First-principles data

We ran r2SCAN with spin–orbit coupling on Na2Cr2O7 (P-1) and found that its spin splitting of the valence band is 0.00 meV, its spin-splitting parameter α of the valence band is 0.00 eV Å, its magnitude of the conduction-band spin splitting is 0.00 meV and its conduction band spin splitting parameter α_c is 0.00 eV Å. We ran r2SCAN with spin–orbit coupling on Na2Pd(OH)6 (P-3) and found that its spin splitting of the valence band is 0.00 meV, its spin-splitting parameter α of the valence band is 0.00 eV Å, its magnitude of the conduction-band spin splitting is 0.00 meV and its conduction band spin splitting parameter α_c is 0.00 eV Å. When C13H15NO4 (P-1) is calculated with r2SCAN with spin–orbit coupling, the spin splitting of the valence band is 0.00 meV, the spin-splitting parameter α of the valence band is 0.00 eV Å, the magnitude of the conduction-band spin splitting is 0.00 meV and the conduction band spin splitting parameter α_c is 0.00 eV Å. When Cs4CdSb2 (R-3m) is calculated with r2SCAN with spin–orbit coupling, the spin splitting of the valence band is 0.00 meV, the spin-splitting parameter α of the valence band is 0.00 eV Å, the magnitude of the conduction-band spin splitting is 0.00 meV and the conduction band spin splitting parameter α_c is 0.00 eV Å. When CdUO4 (R-3m) is calculated with r2SCAN with spin–orbit coupling, the spin splitting of the valence band is 0.00 meV, the spin-splitting parameter α of the valence band is 0.00 eV Å, the magnitude of the conduction-band spin splitting is 0.00 meV and the conduction band spin splitting parameter α_c is 0.00 eV Å. We ran r2SCAN with spin–orbit coupling on KMgAlSb2 (C2/m) and found that its spin splitting of the valence band is 0.00 meV, its spin-splitting parameter α of the valence band is 0.00 eV Å, its magnitude of the conduction-band spin splitting is 0.00 meV and its conduction band spin splitting parameter α_c is 0.00 eV Å. When TlSnF7 (P2_1/c) is calculated with r2SCAN with spin–orbit coupling, the spin splitting of the valence band is 0.00 meV, the spin-splitting parameter α of the valence band is 0.00 eV Å, the magnitude of the conduction-band spin splitting is 0.00 meV and the conduction band spin splitting parameter α_c is 0.00 eV Å. When LuGeO3Cl (C2/m) is calculated with r2SCAN with spin–orbit coupling, the spin splitting of the valence band is 0.00 meV, the spin-splitting parameter α of the valence band is 0.00 eV Å, the magnitude of the conduction-band spin splitting is 0.00 meV and the conduction band spin splitting parameter α_c is 0.00 eV Å. We ran r2SCAN with spin–orbit coupling on C6H5K2NaO7 (P-1) and found that its spin splitting of the valence band is 0.00 meV, its spin-splitting parameter α of the valence band is 0.00 eV Å, its magnitude of the conduction-band spin splitting is 0.00 meV and its conduction band spin splitting parameter α_c is 0.00 eV Å. When Tl2TiCl4F2 (C2/m) is calculated with r2SCAN with spin–orbit coupling, the spin splitting of the valence band is 0.00 meV, the spin-splitting parameter α of the valence band is 0.00 eV Å, the magnitude of the conduction-band spin splitting is 0.00 meV and the conduction band spin splitting parameter α_c is 0.00 eV Å. When CsBe2GaF8 (R-3m) is calculated with r2SCAN with spin–orbit coupling, the spin splitting of the valence band is 0.00 meV, the spin-splitting parameter α of the valence band is 0.00 eV Å, the magnitude of the conduction-band spin splitting is 0.00 meV and the conduction band spin splitting parameter α_c is 0.00 eV Å. We ran r2SCAN with spin–orbit coupling on Rb3MgCd2F9 (P-3m1) and found that its spin splitting of the valence band is 0.00 meV, its spin-splitting parameter α of the valence band is 0.00 eV Å, its magnitude of the conduction-band spin splitting is 0.00 meV and its conduction band spin splitting parameter α_c is 0.00 eV Å. We ran r2SCAN with spin–orbit coupling on CsLa(SeO4)2 (P-3) and found that its spin splitting of the valence band is 0.00 meV, its spin-splitting parameter α of the valence band is 0.00 eV Å, its magnitude of the conduction-band spin splitting is 0.00 meV and its conduction band spin splitting parameter α_c is 0.00 eV Å. We ran r2SCAN with spin–orbit coupling on KIn4Br5 (I4/m) and found that its spin splitting of the valence band is 0.00 meV, its spin-splitting parameter α of the valence band is 0.00 eV Å, its magnitude of the conduction-band spin splitting is 0.00 meV and its conduction band spin splitting parameter α_c is 0.00 eV Å. We ran r2SCAN with spin–orbit coupling on RbLi2Br2Cl (Cmcm) and found that its spin splitting of the valence band is 0.00 meV, its spin-splitting parameter α of the valence band is 0.00 eV Å, its magnitude of the conduction-band spin splitting is 0.00 meV and its conduction band spin splitting parameter α_c is 0.00 eV Å. We ran r2SCAN with spin–orbit coupling on C14H24LiP (P-1) and found that its spin splitting of the valence band is 0.00 meV, its spin-splitting parameter α of the valence band is 0.00 eV Å, its magnitude of the conduction-band spin splitting is 0.00 meV and its conduction band spin splitting parameter α_c is 0.00 eV Å.